Calculated properties

compound, symmetry, system, experimental value, theory, result
Ga2AlPAs2, I-4m2, "neutral Al-on-Ga antisite, 30-atom cell", -, DFT (LDA), calculated widest DOS gap near the Fermi level E_F 1.240 eV; calculated highest occupied to lowest unoccupied eigenvalue gap 1.240 eV
MoS2 (molybdenum disulfide), -, "neutral vacancy on the sulfur sublattice in a sheet, 36-atom cell", -, hybrid DFT (HSE06), calculated widest DOS gap near the Fermi level E_F 1.652 eV; calculated highest occupied to lowest unoccupied eigenvalue gap 1.652 eV
GeSi7, I-42m, -, -, rSCAN, calculated widest DOS gap near the Fermi level E_F 0.684 eV; calculated highest occupied to lowest unoccupied eigenvalue gap 0.684 eV
Al2GaSb3, P3m1, "neutral vacancy on the gallium sublattice, 24-atom cell", -, DFT-PBEsol, calculated widest DOS gap near the Fermi level E_F 0.524 eV; calculated highest occupied to lowest unoccupied eigenvalue gap 0.000 eV
GeO2, I41/amd, "neutral O vacancy, 30-atom cell", "undoped GeO2 (rutile, P42/mnm): band gap = 4.68 eV", HSE06@PBE, calculated widest DOS gap near the Fermi level E_F 2.282 eV; calculated highest occupied to lowest unoccupied eigenvalue gap 2.282 eV
cuprite cuprous oxide, -, -, band gap = 2.1 eV (298 K), hybrid DFT (HSE06), calculated widest DOS gap near the Fermi level E_F 2.150 eV; calculated highest occupied to lowest unoccupied eigenvalue gap 2.150 eV
rock-salt rubidium bromide, -, "neutral hydrogen at an interstitial site, 32-atom cell", "undoped RbBr (rocksalt, Fm-3m): band gap = 7.4 eV", hybrid DFT (HSE06), calculated widest DOS gap near the Fermi level E_F 3.765 eV; calculated highest occupied to lowest unoccupied eigenvalue gap 3.765 eV; net spin magnetization integrated over the cell 1 Bohr magnetons; largest on-site spin moment 0.356 Bohr magnetons
MgH2, Imma, -, -, B3LYP, calculated widest DOS gap near the Fermi level E_F 4.617 eV; calculated highest occupied to lowest unoccupied eigenvalue gap 4.617 eV